First-principles data

Al2TeSe, sheet
functional: DFT-r2SCAN
remark: without LO-TO splitting
highest-frequency Γ mode without LO–TO splitting: 447 1/cm

NbSTe (P-6m2), on the lattice of ReSTe
functional: r2SCAN+D3(BJ)
mean nearest-neighbour (NN) spacing: 2.623 Å
mean distance d_avg of the 6 nearest atoms from the Nb site: 2.623 Å